Computed values

r2SCAN+rVV10 gives the AlNaI₄(100) surface in I-4 (14.3 Å thick) (remark: doubtful: it includes the strain energy of another functional's geometry) a specific surface energy of 0.08 J/m^2.
r2SCAN predicts that Lu substituting for Mo in wolframite-type NiMoO4 in P2/c (1 in 8) (remark: not the ground state) has a ΔE_sub of 0.72 eV.